First-principles data

| Compound | Space group | Method | Result |
|---|---|---|---|
| Ag3K3P2 | R-3m | MACE-MPA-0 (machine-learned potential) | elastic stiffness c44 8.63 GPa; polycrystalline Poisson's ratio ν (Hill average) 0.346; longitudinal wave velocity of the polycrystalline aggregate 3.006 km/s; S-wave velocity of the polycrystalline material 1.459 km/s; Debye temperature from elastic constants 162.2 K |
| SnRbP | R3m | MACE-MPA-0 (machine-learned potential) | elastic stiffness c44 18.25 GPa; polycrystalline Poisson's ratio ν (Hill average) 0.241; longitudinal wave velocity of the polycrystalline aggregate 3.724 km/s; S-wave velocity of the polycrystalline material 2.176 km/s; Debye temperature from elastic constants 228.8 K |
| YPt2Al3 | P6/mmm | PET-OMAD-S (machine-learned potential) | elastic stiffness c44 69.68 GPa; polycrystalline Poisson's ratio ν (Hill average) 0.271; longitudinal wave velocity of the polycrystalline aggregate 4.919 km/s; S-wave velocity of the polycrystalline material 2.755 km/s; Debye temperature from elastic constants 353.7 K |
| PdNbTi2 | Fm-3m | GGA-PBEsol | elastic stiffness c44 49.52 GPa; Drude plasma energy ħω_p averaged over directions 4.475 eV; direction-averaged ρλ 8.715 10⁻¹⁶ Ω m²; polycrystalline Poisson's ratio ν (Hill average) 0.334; longitudinal wave velocity of the polycrystalline aggregate 5.567 km/s; S-wave velocity of the polycrystalline material 2.777 km/s |
| Hf5Ti2C7 | R3m | PET-OMat-S+D3(BJ) (machine-learned potential) | elastic stiffness c44 63.49 GPa; polycrystalline Poisson's ratio ν (Hill average) 0.389; longitudinal wave velocity of the polycrystalline aggregate 4.815 km/s; S-wave velocity of the polycrystalline material 2.050 km/s; Debye temperature from elastic constants 281.6 K |
| MoTiZr | P3m1 | PET-OMAD-S (machine-learned potential) | elastic stiffness c44 51.44 GPa; polycrystalline Poisson's ratio ν (Hill average) 0.392; longitudinal wave velocity of the polycrystalline aggregate 4.727 km/s; S-wave velocity of the polycrystalline material 1.990 km/s; Debye temperature from elastic constants 258.7 K |
| GaCu2BaS4 | I-42m | PET-OMAD-S (machine-learned potential) | elastic stiffness c44 22.23 GPa; polycrystalline Poisson's ratio ν (Hill average) 0.333; longitudinal wave velocity of the polycrystalline aggregate 4.542 km/s; S-wave velocity of the polycrystalline material 2.273 km/s; Debye temperature from elastic constants 277.6 K |
| FeLa2NaO6 | R-3 | GGA-PBEsol | elastic stiffness c44 34.95 GPa; largest local magnetic moment (spin contribution) 2.261 μ_B; polycrystalline Poisson's ratio ν (Hill average) 0.340; longitudinal wave velocity of the polycrystalline aggregate 5.151 km/s; S-wave velocity of the polycrystalline material 2.535 km/s; Debye temperature from elastic constants 369.4 K |
| Al2TeSe4 | I4/m | PET-OMAD-S (machine-learned potential) | elastic stiffness c44 21.89 GPa; maximum phonon frequency at Γ (simulation cell) 396.2 cm^-1; enthalpy of mixing ΔH_mix from the I4/m end members Al2Se5 and Al2Te5 -88.04 meV per atom; polycrystalline Poisson's ratio ν (Hill average) 0.147; longitudinal wave velocity of the polycrystalline aggregate 3.359 km/s; S-wave velocity of the polycrystalline material 2.161 km/s |
| Mg5S2SeTe2 | R3m | PET-OMat-S (machine-learned potential) | elastic stiffness c44 11.80 GPa; polycrystalline Poisson's ratio ν (Hill average) 0.345; longitudinal wave velocity of the polycrystalline aggregate 4.457 km/s; S-wave velocity of the polycrystalline material 2.167 km/s; Debye temperature from elastic constants 238.4 K |
| Al4AsSb3 | P3m1 | PET-OMAD-S (machine-learned potential) | elastic stiffness c44 24.89 GPa; polycrystalline Poisson's ratio ν (Hill average) 0.272; empirical Vickers hardness estimate 4.404 GPa; longitudinal wave velocity of the polycrystalline aggregate 4.744 km/s; S-wave velocity of the polycrystalline material 2.655 km/s; Debye temperature from elastic constants 291.5 K |
| InTlFr2Br6 | Fm-3m | PBEsol+D3(BJ)-ATM+SOC | elastic stiffness c44 3.71 GPa; polycrystalline Poisson's ratio ν (Hill average) 0.345; longitudinal wave velocity of the polycrystalline aggregate 2.399 km/s; S-wave velocity of the polycrystalline material 1.167 km/s; Debye temperature from elastic constants 118.0 K |
| YPtAu2 | P4/mmm | PET-OMAD-S (machine-learned potential) | elastic stiffness c44 26.47 GPa; polycrystalline Poisson's ratio ν (Hill average) 0.411; longitudinal wave velocity of the polycrystalline aggregate 3.397 km/s; S-wave velocity of the polycrystalline material 1.319 km/s; Debye temperature from elastic constants 169.4 K |
| Ba4SbP | P4/mmm | MACE-MPA-0 (machine-learned potential) | elastic stiffness c44 7.93 GPa; polycrystalline Poisson's ratio ν (Hill average) 0.344; longitudinal wave velocity of the polycrystalline aggregate 3.106 km/s; S-wave velocity of the polycrystalline material 1.516 km/s; Debye temperature from elastic constants 145.7 K |
| SnK2H6 | Fm-3m | GGA-PBEsol | elastic stiffness c44 9.96 GPa; polycrystalline Poisson's ratio ν (Hill average) 0.272; longitudinal wave velocity of the polycrystalline aggregate 3.297 km/s; S-wave velocity of the polycrystalline material 1.845 km/s; Debye temperature from elastic constants 250.4 K |
| HgLiCsF6 | P312 | PET-MAD-S 1.6 (machine-learned potential) | elastic stiffness c44 10.43 GPa; polycrystalline Poisson's ratio ν (Hill average) 0.358; longitudinal wave velocity of the polycrystalline aggregate 2.869 km/s; S-wave velocity of the polycrystalline material 1.349 km/s; Debye temperature from elastic constants 170.5 K |